{"formula": "non-crystalline In-Zn oxide of metal composition In:Zn = 1:3", "case": "Zn atom (bonded to 4 O; 3.46 Å from the defect) at an O vacancy holding two H (charge +2; as one H on metal and a hydroxyl; the missing O was bonded to 2 In and 2 Zn; nearest metals Zn at 1.8 Å, Zn at 2.3 Å, In at 2.5 Å, In at 2.6 Å and Zn at 2.8 Å)", "xc": "HSE06 on r²SCAN geometries", "remark": "such values missed their lab check; a learned potential made the glass", "⁶⁷Zn NQCC (C_Q) [MHz]": 18.9}
{"formula": "a-In–Ga–Zn–O with cation ratio In:Ga:Zn = 1:3:6", "case": "Zn atom (neighbours O at 1.96, 2.00 and 2.12 Å; H at 1.57 Å; nearest metal Zn at 2.73 Å; 1.57 Å from the defect) at an O vacancy holding two H (charge 0; as two H on metals; the missing O was bonded to 1 Ga and 3 Zn; nearest metals Zn at 2.0 Å, Zn at 2.1 Å, Ga at 2.6 Å, Zn at 2.8 Å and Zn at 3.3 Å)", "xc": "r²SCAN", "remark": "such values missed their lab check; a learned potential made the glass", "⁶⁷Zn NQCC (C_Q) [MHz]": -31.7, "quadrupolar asymmetry parameter ηQ": 0.62}